Simulation summary

[HSE06 on r2SCAN geometries] amorphous Ga-Zn mixed oxide with a molar Ga-to-Zn ratio of 1:2, H atom (neighbours Zn at 1.69 Å (which has 3 O), Ga at 1.79 Å (4 O); nearest O at 2.46 and 2.51 Å) at interstitial H (charge -1; as H on metal; nearest metals Zn at 1.7 Å, Ga at 1.8 Å, Ga at 2.7 Å, Zn at 2.8 Å and Zn at 3.0 Å) (remark: such values missed their lab check, which had only other elements; a learned potential made the glass; usually not the lowest form at this charge; includes a lasting rearrangement of the glass): NQCC C_Q for ²H = 0.065 MHz, quadrupolar asymmetry parameter ηQ = 0.20
[HSE06 on r2SCAN geometries] amorphous In-Ga mixed oxide with a molar In-to-Ga ratio of 2:1, H atom (neighbours Ga at 1.74 Å (which has 3 O), In at 2.08 Å (5 O), In at 2.34 Å (5 O); nearest O at 2.61 and 2.75 Å) at an O vacancy holding two H (charge +2; as one H on metal and a hydroxyl; the missing O was bonded to 2 In and 1 Ga; nearest metals Ga at 1.9 Å, In at 2.2 Å, In at 2.2 Å, In at 3.4 Å and In at 3.7 Å) (remark: such values missed their lab check, which had only other elements; a learned potential made the glass): NQCC C_Q for ²H = 0.047 MHz, quadrupolar asymmetry parameter ηQ = 0.47